{"compound": "amorphous In-Ga-Zn oxide (In:Ga:Zn = 4:2:3)", "system": "Zn atom (bonded to 4 O and 1 H; to 4 O without the defect; 2.17 Å from the defect) at an O vacancy holding two H (charge 0; as two H on metals; the missing O was bonded to 3 In; nearest metals In at 1.9 Å, In at 2.2 Å, In at 2.3 Å, Zn at 2.9 Å and Zn at 3.2 Å)", "method": "LAK on r2SCAN geometries", "remark": "such values missed their lab check; a learned potential made the glass", "⁶⁷Zn C_Q [MHz]": 24.3}
{"compound": "the reaction cyclo[C(CH3)(SiH3)CHCHCHCH]* → cyclo[C(CH3)(SiH2)CHCHCHCH]* + H* on Sc/Si-terminated ScSi(010) (axes c < a < b)", "method": "r2SCAN+rVV10//rev-vdW-DF2", "remark": "the same calculation in rev-vdW-DF2 missed its lab check; the program warned about an electronic state; it probably has a faster way to split", "forward activation barrier from the adsorbed reactant [eV]": 0.37, "TS energy vs. gas-phase reactant [eV]": -1.85}
{"compound": "intermetallic Cu2HfIn", "space_group": "Fm-3m, #225", "method": "PBEsol + Boltzmann transport with electron-phonon scattering", "remark": "the same calculation in r2SCAN missed its lab check", "phonon-limited electrical resistivity at 295 K [uOhm cm]": 12.7, "electron mean free path at 295 K, ρλ/ρph [nm]": 9.67}
{"compound": "Ru(CH2CHCHCH2)(CO)3/HCOOH process for Ru, Ru(CH2CHCHCH2)(CO)3(g) + 4 HCOOH(g) → Ru(s) + 11 CO(g) + 7 H2(g)", "method": "rev-vdW-DF2", "remark": "this method missed its lab check, putting depositions too far uphill", "electronic contribution to the reaction energy [eV]": 12.14, "ΔG at 200 °C with each gas at 1 bar [eV]": 1.63, "ΔG at 300 °C with each gas at 1 bar [eV]": -0.16, "ΔG at 400 °C with each gas at 1 bar [eV]": -1.95}
{"compound": "Ru_4 on ML 1T-PtSe2", "system": "prior to any reaction with the substrate", "method": "DFT (PBEsol)", "remark": "the same calculation in r2SCAN+rVV10 missed its lab check; rests on an intact structure that is metastable against reacting with the surface", "energy of the heaped or upright form less the flat-lying form [eV]": -0.86}
{"compound": "LaRh2Ge2 (lanthanum rhodium germanide)", "space_group": "I4/mmm, #139", "system": "r2SCAN-relaxed structure", "method": "r2SCAN + SOC", "ρ₀λ product along a (constant mean free path approximation) [×10⁻¹⁶ Ω m²]": 22.7, "resistivity–mean free path product for transport along c, constant-λ approximation [×10⁻¹⁶ Ω m²]": 10.8, "constant-mean-free-path ρλ (harmonic mean over the three principal axes) [×10⁻¹⁶ Ω m²]": 16.6}
{"compound": "hydroxylated m-ZrO2(-111) surface (4.5 bridging OH/nm²)", "system": "reaction [C6H5N]H* + Ru(EtCp)2 → [C6H5N]Ru(EtCp)* + EtCpH (Ru(EtCp)2 = bis(ethylcyclopentadienyl)ruthenium) at a full inhibitor layer of aniline (bound by aniline + OH* → C6H6N* + H2O; 2.3 per nm²), less one molecule per cell,, cell footprint 1.33 nm²", "method": "ωB97M-V//r2SCAN+rVV10", "remark": "not checked against measurements", "transition-state energy referenced to the reactants at infinite separation [eV]": 2.15, "activation barrier relative to the adsorbed state [eV]": 3.53, "ΔE, separated reactants → adsorbed products [eV]": 1.40, "E(separated products) − E(separated reactants) [eV]": 1.09}
{"compound": "gaseous Sn(NEtMe)", "system": "name: (ethylmethylamido)tin", "method": "ωB97M-V//ωB97X-D3(BJ)", "contribution of tin 5p atomic orbitals to the molecular orbital that loses an electron on vertical ionization [%]": 96, "r_rms of the orbital vacated on vertical ionisation [angstrom]": 1.9}
{"compound": "monoclinic HfO2", "system": "Ti_i defect", "method": "r2SCAN with HSE06 band edges", "remark": "a lower state may be missing; less sure for a partly filled d or f shell; an unsure finite-size correction; the host's gap may be too narrow", "(4+/3+) charge transition level above the VBM [eV]": 2.29, "(4+/3+) charge transition level below the CBM [eV]": 3.40, "(3+/2+) charge transition level above the VBM [eV]": 3.12, "(3+/2+) charge transition level below the CBM [eV]": 2.57}
{"compound": "zircon-type HfSiO4", "system": "N_O defect, charge +3, spin 1, about C1 symmetry, nucleus: O with 1 Si at 1.63 Å and 2 Hf at 2.15 to 2.22 Å, 2.92 Å from the atom with the most spin", "method": "DD-PBE0 on HSE06 geometries", "remark": "this charge is never the stable one; a lower, rearranged state exists", "¹⁷O Fermi contact term [MHz]": -2.15, "¹⁷O anisotropic HFCC A_aniso (A∥ = A_iso + 2A_aniso) [MHz]": -1.47, "eQV_zz/h at the ¹⁷O nucleus [MHz]": -2.53, "Voronoi spin population of the atom [electrons]": 0.015}
{"compound": "H-free amorphous silicon oxycarbide with 9 at.% C (Si42C10O64 model)", "system": "one HF molecule", "method": "r2SCAN+rVV10", "remark": "not checked against measurements; the glass is a bond-switching model; for the intact gas, which may also react with the glass; in some cells a lower path may be missing, or one of the path's saddles is unconfirmed, so the barrier may be too low", "median activation energy of permeability for 5 model cells (peak of the lowest-barrier path across the glass, gas-phase reference) [eV]": -0.21, "ZPE-corrected permeation barrier (highest point on the lowest-barrier path through the glass, relative to the free gas, median of 5 cells) [eV]": -0.14, "activation energy for diffusion, from the most stable site to the top of the easiest path through the glass (median of 5 cells) [eV]": 0.38, "E_top − E_site for diffusion, ZPE included (highest point of the easiest path through the glass above the lowest-energy site, 5-cell median) [eV]": 0.38}
{"compound": "amorphous Al2O3 between W(110) electrodes with 6.2 more O per nm²", "system": "W atom (bonded to 2 O at 2.15 to 2.18 Å and 9 W at 2.63 to 3.14 Å; in the electrode's outer plane) in a stack", "method": "r2SCAN ΔSCF", "remark": "atoms' shifts narrowly missed their lab check; one small model of the interface; the stack has a lower, rebuilt form", "BE(W 4f7/2) from the Fermi level after calibration against a single measured line [eV]": 31.23, "W 4f BE shift vs. the electrode-interior average [eV]": 0.11}
{"compound": "H at the Σ9 (221)[1-10] symmetric tilt grain boundary in fcc Cu", "system": "one solute atom per 0.77 nm²", "method": "DFT (PBEsol)", "remark": "the same calculation in r2SCAN missed its lab check", "segregation energy at the most stable site, relative to an interstitial site in bulk Cu (negative = favorable segregation) [eV]": -0.18}
{"compound": "diamond (100) surface, initially bare with (2×1) symmetric dimers, with 15.8 × 10¹⁴ H atoms/cm² adsorbed", "system": "reaction 1/2 H2(g) → H(surface), simulation cell with a 1.01 nm² cross-section parallel to the surface", "method": "HSE06//r2SCAN+rVV10", "remark": "r2SCAN+rVV10 missed its lab check on metals; r2SCAN+rVV10's magnetism here may be an artefact", "mean ΔE_rxn from zero up to this coverage [eV]": -2.04, "average reaction energy from 11.9 per nm² to this coverage [eV]": -1.96}
{"compound": "a single Ru adatom on Mo(110) with Ga in a quarter of its top layer", "method": "transition-state theory on r2SCAN+rVV10", "remark": "not checked against measurements; the added element's arrangement is assumed", "k_hop per path along the easiest direction (T = 25 °C) [s⁻¹]": 6e-05, "k_hop per path along the easiest direction (T = 100 °C) [s⁻¹]": 0.12, "k_hop per path along the easiest direction (T = 250 °C) [s⁻¹]": 680, "k_hop per path along the easiest direction (T = 400 °C) [s⁻¹]": 82000}
{"compound": "aqueous [NiF(H2O)5]⁺", "system": "octahedral, triplet", "method": "B3LYP-D4/C-PCM with 12 explicit outer waters", "⟨d(Ni–F)⟩ [angstrom]": 2.068, "mean Ni–O(water) bond distance [angstrom]": 2.099, "number of hydrogen bonds donated to outer-sphere water molecules": 10, "number of H-bonds accepted from outer-shell waters": 5}
{"compound": "underdense amorphous InGaZnO4 of density 5.24 g/cm³", "system": "In atom (with a share of the trapped electrons; neighbours O at 2.10, 2.12, 2.16 and 2.27 Å; nearest metal In at 2.67 Å; 4.92 Å from the defect) at interstitial H (charge -1; as a hydroxyl; nearest metals Ga at 2.6 Å, In at 2.7 Å, In at 2.7 Å, In at 2.9 Å and Zn at 3.0 Å)", "method": "LAK on r2SCAN geometries", "remark": "such values missed their lab check, which had only other elements; a learned potential made the glass; metals trap two of the electrons, and in HSE06 such forms are almost never as stable as charge +1; includes a lasting rearrangement of the glass", "¹¹⁵In nuclear quadrupole coupling constant (C_Q) [MHz]": -223, "quadrupole asymmetry parameter η": 0.34}
{"compound": "Co", "space_group": "P6_3/mmc, #194", "system": "(0001) cleavage with Zr replacing Co atoms at the fracture plane, 1 Zr per 4 primitive in-plane unit cells (planar density 4.78 × 10¹⁴ cm⁻²), electrically neutral cell, fracture plane between layers initially 1.98 Å apart", "method": "r2SCAN on rescaled PBEsol geometries", "remark": "the same calculation in PBEsol missed its lab check", "segregation energy per Zr atom from the bulk to the relaxed fracture surface (negative for an embrittler) [eV]": -1.17, "relative change in relaxed cleavage energy compared with the pristine crystal [%]": -20.3}
{"compound": "Ru-rich APB on (2 1 0) with R = 1/2[1 -1 1] in CsCl-type RuAl", "method": "RPBE", "remark": "not checked against measurements", "anti-phase boundary energy with μ_Al set to that of elemental aluminum [J/m2]": 1.545}
{"compound": "electron-induced dipolar dissociation of gaseous InH(OH) into H⁻ and In(OH)⁺", "method": "B2GP-PLYP-D3(BJ)//ωB97X-D3(BJ)", "remark": "not checked against measurements", "reaction threshold energy from thermochemistry at 0 K [eV]": 9.37}
{"compound": "α-Al2O3", "system": "Se_O defect, spin magnetic moments of 0 and 1 μB in charge states +2 and +1, respectively", "method": "hybrid DFT (HSE06)", "remark": "one charge is never the lowest (negative U); a lower electronic state was found; one vibration describes it poorly; such barriers missed their lab check, and real ones can be far lower", "classical e⁻ capture barrier (CCD curve crossing, q_initial = +2) [eV]": 2.09, "Marcus barrier height for electron trapping at the defect with charge +2 [eV]": 1.12, "hole capture barrier Eb (classical, CCD, initial charge state q = +1) [eV]": 0.01, "nonradiative hole capture barrier in the Marcus approximation, charge state +1 before capture [eV]": 0.00}
{"compound": "SiH3 adsorbed on Ni/Si-terminated NiSi(111) precovered with 2.6 Si per nm²", "system": "1.16 nm² cell", "method": "RPBE//rev-vdW-DF2", "remark": "the same calculation in rev-vdW-DF2 missed its lab check on clean surfaces", "E_form using SiH4 gas and H2 gas as references [eV]": -0.32, "adsorption energy difference from the bare surface (positive if weaker) [eV]": 0.21}
{"compound": "gas-phase reaction Co(MeCp)(C2H4)2 + NH3 → Co(NH2)(C2H4)2 + MeCpH", "method": "ωB97M(2)//PBE0-D3(BJ)", "remark": "not checked against measurements; far from the other functionals", "enthalpy of reaction at 298 K [kJ/mol]": 312.9}
{"compound": "regular As-As bond near the Al2O3/As-terminated In0.5Ga0.5As(001) interface", "system": "1.2 Å into the In0.5Ga0.5As from interface 2, the lower As-terminated (001) face of In0.5Ga0.5As against Al2O3, at a site bonded to 1 Al + 1 As + 1 Ga + 1 In", "method": "hybrid DFT (HSE06)", "remark": "one site in one model; one charge is only metastable; a lower state of another sort isn't counted; includes a wider rearrangement of the stack; this method missed its lab check", "Fermi level position above the In0.5Ga0.5As VBM where the stable charge state changes between +1 and 0 [eV]": -0.22, "depth of the (+1/0) level below the In0.5Ga0.5As conduction band minimum [eV]": 0.74, "(+1/0) charge transition level above the a-Al2O3 VBM [eV]": 3.36, "depth of the (+1/0) defect level below the conduction band edge of amorphous Al2O3 [eV]": 2.08}